First-principles data

Zn2Cd5SSe6 (space group R3m), neutral Cd on the Zn site (site 2 of 2), 42-atom simulation cell, with respect to the elemental phases by DFT-LDA (remark: doubtful: it includes the strain energy of another functional's geometry) => energy of formation -0.03 eV
Ag-W compound Ag5W3 (space group Im-3m) by DFT-LDA => average DOS within approximately ±0.4 eV of the Fermi level 1.086 states/eV per atom
Ni2CuSn (space group Ama2) by MACE-MPA-0 (machine-learned potential) (remark: without LO-TO splitting) => highest Γ-point phonon frequency 226 cm^-1
Hf4S5ClSe2 (space group P3m1), middle pair by PET-OMat-S (machine-learned potential) (remark: doubtful: it includes the strain energy of another functional's geometry) => defect–defect interaction energy (negative if attractive) 0.123 eV
TaSbO5 (space group Pm) by MACE-MPA-0 (machine-learned potential) (remark: doubtful) => volume 14.2 A^3/atom
B1 HfN, Sc atom occupying a Hf lattice site, substituted fraction x = 1/27 by DFT (r2SCAN) => substitution energy E_sub -1.04 eV
CoCuSn2 (space group P-3m1), (10-10) surface, 10.3 Å film by DFT (r2SCAN) (remark: doubtful: it includes the strain energy of another functional's geometry) => surface energy σ 1.19 J/m^2
SnSiGe2 (space group Cm) by DFT-LDA => average DOS within approximately ±0.4 eV of the Fermi level 0.062 states/eV per atom, ΔH_mix relative to SnSi3 (R3m) and SnGe3 (R3m) 5.751 meV/atom
HfTiO4 (space group Pmc21) by GLLB-SC => calculated max. energy gap near E_F 4.835 eV, calculated HOMO-LUMO gap 4.835 eV; vs observed: HfTiO4 (orthorhombic, Pbcn): optical gap 3.42 eV (film, annealed, indirect allowed transition, XPS Hf:Ti 0.38:0.62, optical absorption)
AlIn4AsP3Sb (space group P1) by PET-OMAD-S (machine-learned potential) => Hill shear modulus 28.15 GPa, Young's modulus (Voigt–Reuss–Hill average) 72.92 GPa, largest normal-mode wavenumber at the simulation cell's Brillouin-zone center 393.1 cm^-1, ΔH_mix relative to In4AlP4Sb (I-4) and In4AlAs4Sb (I-4) 0.438 meV/atom
Ge2TeSe, 2D sheet by DFT-LDA => formation energy 0.00 eV/atom
SnSiGe2O8 (space group P-1) by PBEsol0 (remark: doubtful: it includes the strain energy of another functional's geometry) => ΔH_mix relative to SnGeO4 (P21/c) and SiGeO4 (P21/c) -11.21 meV/atom